Simulation summary

PBEsol gives LiCr3O8 in Pnnm, No. 58 (+1% uniaxial deformation along [001]) (remark: not the ground state) an atomic volume of 11.6 Å³/atom.
PBE predicts that Sc2AlP3 in Immm, No. 71 has an E_f of -1.04 eV/atom.